α-Ge3N4 by DFT (LDA) => ε_s 9.6 [experiment: Ge3N4 (phase not stated): static permittivity 6.5 (film)]
CoSbO3 in P4mm, -1.6% biaxial strain in the (001) plane by rev-vdW-DF2 => a-axis lattice constant 3.587 Å, c-axis lattice parameter 4.790 Å, theoretical density 6.162 g cm⁻³, average distance from each atom to its closest neighbor 1.928 Å, min. O–1NN distance 1.766 Å, longest O–neighbour distance in the first coordination sphere 2.194 Å
C15 HfV2, +1% (001) biaxial strain by DFT (LDA) => density of electronic states g(E) within roughly 0.2 eV on either side of the Fermi level 2.048 states/eV per atom
Ni3Ag3Ga2 in Pmmm, No. 47 by DFT-PBE => heat of formation -0.03 eV per atom